crystal	symmetry	system	functional	remark	result
one added water molecule (whole or as two hydroxyls) in amorphous In-Zn oxide (In:Zn = 1:5)	-	at a site beside a void where it rests at charge 0 as two hydroxyls, with O bonded to Zn at 1.94 Å, Zn at 2.08 Å, Zn at 2.12 Å, and O bonded to Zn at 1.95 Å, Zn at 1.99 Å, Zn at 2.44 Å, Fermi level at the conduction band minimum, against water vapour	HSE06 (relaxed in HSE06)	a learned potential made the glass; not checked against measurements, and a related check on crystals missed; without dispersion; one site in one model; includes a lasting rearrangement of the glass	defect formation energy, q = 0 -1.14 eV
a free-standing (111) film of 5 cation layers cut from non-polar orthorhombic (Pbcn) HfO2	-	indexed on a 4.9 × 5.7 × 5.2 Å cell, with 2 × (O replaced by NH) on each face per 48 Å² cell	one-shot HSE06 on r2SCAN+rVV10 orbitals and geometries	not checked against measurements; it may have no barrier to the lower form; sensitive to the arrangement of H; only metastable; the k-mesh can miss a band edge	electron affinity from the bulk band edge for the surface with the higher vacuum level 1.24 eV; χ (bulk CBM, lower-E_vac side) 0.90 eV
bcc Mo(110) / FeB-type HfSi(010) junction	-	bottom-to-top order, 10:2 surface-cell match, maximum strain 2.8%, 4° twist between close-packed rows of successive crystals	DFT (PBEsol)	the same calculation in r2SCAN missed its lab check; an idealized interface; a lower structure may exist	work of adhesion between the lower Mo and the upper HfSi 3.86 J/m²
CCHCHCHC adsorbed on Ir(211)	-	-	rev-vdW-DF2	this method missed its lab check	ΔE_form (ref. CH4(g) and H2(g)) 4.28 eV
low-density amorphous structure of InGaZnO4 at 4.75 grams per cubic centimetre	-	Zn atom (bonded to 4 O; 3.23 Å from the defect) at an O vacancy holding one H (charge +1; as H on metal; the missing O was bonded to 2 In and 1 Ga; nearest metals Ga at 1.8 Å, In at 2.3 Å, In at 2.4 Å, Ga at 3.3 Å and Zn at 3.4 Å)	LAK on r2SCAN geometries	such values missed their lab check; a learned potential made the glass	electric quadrupole interaction constant C_Q(⁶⁷Zn) 21.7 MHz
electron-impact fragmentation of TiCl3(NH3) gas into the anion TiCl3⁻ and the cation NH3⁺	-	-	CCSD(T)//ωB97X-D3(BJ)	not checked against measurements; some of this molecule's thresholds have a large triples correction	0 K thermochemical threshold energy 9.48 eV
hexagonal La2O3	P-3m1, No. 164	Al(La), lowest-energy structure taken separately for each charge	DFT (r2SCAN)	not checked against measurements	relaxation volume ΔV_rel of the +1 charge state, Fermi energy at the valence band edge -4.3 Å^3; relaxation volume for q = +1, E_F at the CBM -4.0 Å^3
polar orthorhombic (Pca2_1) ZrO2, Ca on 3.12% of cation sites, compensating O vacancies on 1.56% of O sites, uncompensated O vacancies on 1.56% of O sites	-	no applied stress, one quasirandom Zr31CaO62 supercell, lowest-energy route found for polarity inversion of 32 f.u., path unconstrained	r2SCAN+rVV10	-	V‡ per cation site 33.96 Å^3; theoretical band gap (at the transition state) 1.65 eV
Sr-substituted ZnO in the rocksalt structure (Sr cation-site fraction 8.33%)	-	fully relaxed, single Zn44Sr4O48 SQS	r2SCAN+rVV10	this method missed its lab check	total energy relative to the wurtzite structure 150.5 meV per formula unit
rutile-type TiO2 with 1 Hf substituted for Ti per 8 formula units	-	single-domain pseudomorphic (101) film on SnO2, P1 symmetry, referred to the ideal rutile axes, at constant strain and 0 K	r2SCAN+rVV10 with PBEsol's Born charges and ε∞	this method missed its lab check; for one orientation of the dopants; the cell is polar, so this may be a frozen ferroelectric's response; undoped rutile TiO2 comes out much too soft	out-of-plane ε_r between E = −1 and +1 MV/cm 138; induced OOP polarization at 1 MV/cm (dielectrically stiffer sense) 11.75 μC cm⁻²; stored energy density at an out-of-plane field of 1 MV/cm in the stiffer direction 5.72 J/cm³
CoSi2	Fm-3m	free-standing 0.82 nm thick (111) film, 8 atomic layers, both faces Si-terminated and cut 1.53 Å above the next Si layer, 300 K, current along [10-1]	DFT (r2SCAN)	not checked against measurements	ballistic Landauer conductance per unit width at μ − E_F = -0.2 eV 7.66 G₀/nm; ballistic Landauer conductance per unit width at μ − E_F = -0.1 eV 6.90 G₀/nm; ballistic Landauer conductance per unit width at μ − E_F = +0.1 eV 6.40 G₀/nm; ballistic Landauer conductance per unit width at μ − E_F = +0.2 eV 6.96 G₀/nm
W(110) clean surface	-	reaction MoOCl4 → MoOCl3* + Cl* (dissociative adsorption), periodic surface cell, 1.13 nm²	rev-vdW-DF2//r2SCAN+rVV10	not checked against measurements; a structure isn't fully relaxed	product energy referenced to the separated reactants, at the energetically preferred site found -6.62 eV
Al(C2H5)3 adsorbed on Al-terminated θ-CuAl2(001) precovered with 8.2 Cl per nm²	-	1.46 nm² cell	RPBE//rev-vdW-DF2	the same calculation in rev-vdW-DF2 missed its lab check on clean surfaces; the surface itself rearranges; it binds differently on the clean surface	ΔΔE_ads vs. clean surface (positive = weaker binding) 0.35 eV
wurtzite ZnO	P63mc, No. 186	B(i)	DFT (r2SCAN)	-	distance between B and its nearest neighbor O in the +3 charge state 1.39 angstrom
COH* → OH* + C* on Si-terminated tetragonal WSi2(112)	-	-	r2SCAN+rVV10//rev-vdW-DF2	the same calculation in rev-vdW-DF2 missed its lab check; the surface itself rearranges	transition-state energy relative to the adsorbed reactant 1.07 eV
α-cristobalite SiO2(101) with 4.9 single silanols per nm²	-	surface O atom (bonded to Si, and to Ir of the adsorbate; accepting an H bond from O; 0.5 Å below the adsorbate-free surface's top heavy atom) beside the adsorbed product of the step O-H* + Ir(EtCp)(cod) → O-Ir(cod)* + EtCpH (cod = 1,5-cyclooctadiene), coverage 0.61 per nm²	PBEsol ΔSCF on r2SCAN+rVV10 geometries	its lab check passed, but had no case like this; the product may have lower forms	O 1s core-electron binding energy (CEBE) from the adsorbate-free substrate's vacuum level on a scale anchored to one measured line 536.05 eV; O 1s chemical shift referenced to the substrate's own O 1s line -1.90 eV
amorphous Si3N4 with 4.3 NH2 and 4.3 NH per 100 Å² of surface	-	reaction tBuCOOH → O2CtBu* + H* (by O-H scission, opening one of the surface's Si-N bonds; tBuCOOH = pivalic acid), 10 Pa gas pressure, 1.16 nm² cell	transition-state theory on rev-vdW-DF2//r2SCAN+rVV10	this method missed its lab check on sticking probabilities; its edge-sharing tetrahedra may be unusually reactive; one patch of a glass that a learned potential made; the product can fall back, so it assumes a further step that takes 1 s; the slab has a lower form	log10 of the site-normalised net rate (s⁻¹) at 150 °C, parallel reactions not considered 0.4; log10 of the site-normalised net rate (s⁻¹) at 250 °C, parallel reactions not considered -2.3; log10 of the site-normalised net rate (s⁻¹) at 350 °C, parallel reactions not considered -4.1; log10 of the site-normalised net rate (s⁻¹) at 450 °C, parallel reactions not considered -5.4
cyclo[CH2CH2CH2CH2CH] surface species on nickel (111)	-	-	optB88-vdW//rev-vdW-DF2	the same calculation in rev-vdW-DF2 missed its lab check	ΔE_form (ref. CH4(g) and H2(g)) 3.72 eV
alpha-Al2O3	R-3c, No. 167	v(Al)-C(Al) complex, charge 0, spin 1, about C1 symmetry, nucleus: Al with 6 O at 1.89 to 1.95 Å, part of the defect, 3.71 Å from the atom with the most spin	hybrid DFT (HSE06)	the ground state is unsure; the isotropic part lacks core polarization	isotropic hyperfine parameter a for ²⁷Al -0.16 MHz; axial part b of the aluminum-27 hyperfine interaction (A∥ = A_iso + 2b) 0.22 MHz
slab of AlN(0001) with H2O on one quarter of the topmost Al atoms and OH on all the others	-	etch step *Al + *OH + HF(g) + NH3(g) → *Al-F + H2O(g) + NH3(g) (HF turning OH into H2O, with NH3 as the proton's relay), supercell cross-section 1.00 nm²	HSE06-D3(BJ)//r2SCAN+rVV10	not checked against measurements; other bonds change too; the polar slab has an unscreened field; the surface is metastable, as it has a lower form	ΔE_rxn with reactants and products at infinite separation -0.23 eV; adsorbed product complex energy with respect to the isolated reactants -1.51 eV
the gas-phase reaction [Ti(OiPr)4]2 → 2 Ti(OiPr)4	-	-	PBE0-D3(BJ)	not checked against measurements	dissociation enthalpy at 298 K 80.3 kJ mol⁻¹; ΔrS(298 K, 1 bar) 256 J/(mol K)
(Sr, Ti)-codoped w-GaN with Sr on 4.17% and Ti on 4.17% of cation sites	-	fully relaxed, single Ga44Sr2Ti2N48 SQS	r2SCAN+rVV10	-	ρ 5.954 g cm⁻³; effective polar phonon frequency perpendicular to c 537 cm^-1; effective frequency of polar phonons polarised along c 509 cm^-1
HfZrO4	Cmmm	interstitial P, with the pure elements as reservoirs	hybrid DFT (HSE06)	a lower state may be missing; an unsure finite-size correction; not checked against measurements	defect formation enthalpy with the Fermi energy at midgap 0.89 eV; most stable charge state with the Fermi level at midgap 5 e; ΔE_f(q = +5) with the Fermi energy at the VBM -12.40 eV
the gas-phase dissociative ionization e⁻ + CFCl2I → CCl2I⁺ + F + 2 e⁻	-	-	r2SCAN-D4//ωB97X-D3(BJ)	-	0 K thermochemical threshold energy 12.07 eV
diamond-cubic Ge	-	Pt(Ge), total magnetic moment 1 μB for q = +1 and 0 μB for q = 0	DD-r2SCAN	the spin is unsure	mass-weighted atomic displacement between the relaxed +1 and 0 charge states 3.34 amu^½ Å; maximum ionic displacement between the +1 and 0 charge states 0.12 angstrom
neutral Ne atom interacting with a neutral Ta atom in vacuum	-	lowest state found, referenced to the free atoms	scalar-relativistic Hartree-Fock	not checked against measurements	E_int at R = 0.25 Å 6975.2 eV; E_int at R = 0.3 Å 4490.8 eV; E_int at R = 0.35 Å 2974.7 eV; E_int at R = 0.4 Å 2049.6 eV; E_int at R = 0.45 Å 1459.8 eV; E_int at R = 0.5 Å 1062.6 eV
ZrO2 (amorphous)	-	one Ne atom, at the saddle point of the hop through one cell's limiting aperture, a ring window of 4 Zr and 4 O atoms, centered 1.56 Å from the closest atom of the undeformed glass, nearest contact Ne–O 2.07 Å	r2SCAN+rVV10	a learned potential made the glass	highest harmonic vibrational wavenumber of the guest in the rigid glass 510 cm^-1; 2nd highest harmonic vibrational wavenumber of the guest in the rigid glass 250 cm^-1
amorphous WO3 with an OH density of 4.1 nm⁻², as a model of native W oxide	-	reaction O-H* + MoF6 → O-MoF5* + HF, simulation cell cross-section 1.46 nm²	ωB97M-V//r2SCAN+rVV10	r2SCAN+rVV10 missed its lab check on barriers; one patch of a glass that a learned potential made	transition-state energy relative to the adsorbed state 0.98 eV; saddle-point energy relative to the isolated reactants 0.48 eV
Cl-loss channel forming WBr4⁻ in DEA to gaseous WClBr4	-	-	r2SCAN-D4//ωB97X-D3(BJ)	not checked against measurements	0 K thermochemical threshold energy 0.72 eV
monoclinic (P21/c) Hf0.5Zr0.5O2 with Ti on 37.5% of the cation sites	-	stress-free, one quasi-random Ti12Hf10Zr10O64 cell	DFT-LDA	-	one third of the trace of the static dielectric tensor at fixed strain 23.7; smallest principal component of the clamped static dielectric tensor 17.7; intermediate principal component of the static permittivity tensor (clamped) 24.6; largest eigenvalue of the static dielectric tensor at fixed strain 28.7
the gas-phase dissociative ionization e⁻ + Hf(SiMe3)Cl3 → Hf(SiMe3)Cl2 + Cl⁺ + 2 e⁻	-	-	ωB97M-V//ωB97X-D3(BJ)	not checked against measurements	0 K thermochemical threshold energy 18.52 eV
gas-phase dissociation In(NMe3)⁺ → In⁺ + NMe3	-	-	ωB97M-V//ωB97X-D3(BJ)	not checked against measurements	ΔE of dissociation at 0 K 1.37 eV